Computed values

2-cation-layer unsupported (101) slab of polar Pmn2_1 HfO2, 3.4 × 5.1 × 3.8 Å cell setting, bare surfaces identified by the as-cleaved polarization direction by r2SCAN+rVV10 (remark: not checked against measurements; the film left that phase as it relaxed, and what it became depends on the search) -> effective CN in cation plane 1, counted from the surface toward which the polarization points 4.7, effective CN in cation plane 2, counted from the surface toward which the polarization points 4.7
a free-standing (100) film of 6 cation layers cut from rutile (P42/mnm) TiO2, 2×2 cell, with 3 HF taken up on each face per 54 Å² cell by r2SCAN+rVV10 (remark: not checked against measurements) -> CN_eff (cation layer 1 from the surface, two-face average) 5.2, CN_eff (cation layer 2 from the surface, two-face average) 5.8, CN_eff (cation layer 3 from the surface, two-face average) 5.9
freestanding (-101)-oriented monoclinic ZrO2 (P21/c) thin film with a thickness of 8 cation layers, each surface carrying 2 added H2O per 35 Å² by r2SCAN+rVV10 (remark: not checked against measurements) -> CN_eff (cation layer 1 from the surface, two-face average) 6.2, CN_eff (cation layer 2 from the surface, two-face average) 6.8, CN_eff (cation layer 3 from the surface, two-face average) 6.7, CN_eff (cation layer 4 from the surface, two-face average) 6.7
a free-standing (111) film of 5 cation layers cut from monoclinic (P21/c) Hf0.5Zr0.5O2, Hf and Zr in alternate planes, with 1 H2O taken up on each face per 49 Å² cell by r2SCAN+rVV10 (remark: not checked against measurements; sensitive to the arrangement of H) -> eff. coordination no., cation layer 1 from the higher-vacuum-level side 5.9, eff. coordination no., cation layer 2 from the higher-vacuum-level side 6.6, eff. coordination no., cation layer 3 from the higher-vacuum-level side 6.7, eff. coordination no., cation layer 4 from the higher-vacuum-level side 6.6, eff. coordination no., cation layer 5 from the higher-vacuum-level side 5.9
substrate-free film with 6 layers of cations cut parallel to (100) from a theta-phase Al2O3 crystal (C2/m), indexed on a 11.8 × 2.9 × 5.6 Å cell, 2×1 cell, with 1 × (O replaced by 2 F) on each face per 33 Å² cell by r2SCAN+rVV10 (remark: not checked against measurements) -> CN_eff (cation layer 1 from the surface, two-face average) 4.2, CN_eff (cation layer 2 from the surface, two-face average) 4.9, CN_eff (cation layer 3 from the surface, two-face average) 4.9
substrate-free film of 8 cation layers cut parallel to (11-20) from a wurtzite-type GaN crystal (P63mc), without adsorbed species by r2SCAN+rVV10 (remark: not checked against measurements) -> CN_eff (cation layer 1 from the surface, two-face average) 3.0, CN_eff (cation layer 2 from the surface, two-face average) 4.0, CN_eff (cation layer 3 from the surface, two-face average) 4.0, CN_eff (cation layer 4 from the surface, two-face average) 4.0
free-standing (11-20) film of 5 cation layers cut from hexagonal (P-3m1) La2O3, Miller indices referred to a 3.9 × 3.9 × 6.1 Å cell, clean surface by r2SCAN+rVV10 (remark: not checked against measurements) -> CN_eff (cation layer 1 from the surface, two-face average) 4.1, CN_eff (cation layer 2 from the surface, two-face average) 6.3, CN_eff (cation layer 3 from the surface, two-face average) 6.1
substrate-free film of 6 cation layers cut parallel to (10-10) from a wurtzite-type ZnO crystal (P63mc), 2×1 slab, coverage of 2 HCl per 34 Å² on each face by r2SCAN+rVV10 (remark: not checked against measurements) -> CN_eff (cation layer 1 from the surface, two-face average) 4.4, CN_eff (cation layer 2 from the surface, two-face average) 4.0, CN_eff (cation layer 3 from the surface, two-face average) 4.0
isolated GeO2(001) slab of 10 cation planes built from the α-PbO2-like Pbcn phase, Miller indices referred to a 4.3 × 5.3 × 4.8 Å cell, clean surface by r2SCAN+rVV10 (remark: not checked against measurements) -> CN_eff (cation layer 1 from the surface, two-face average) 4.0, CN_eff (cation layer 2 from the surface, two-face average) 6.0, CN_eff (cation layer 3 from the surface, two-face average) 6.0, CN_eff (cation layer 4 from the surface, two-face average) 6.0, CN_eff (cation layer 5 from the surface, two-face average) 6.0